According to r2SCAN+rVV10, a neutral Al vacancy in AlTaO4 (C2/m) (Al-rich) has a defect formation enthalpy ΔHf of 13.08 eV.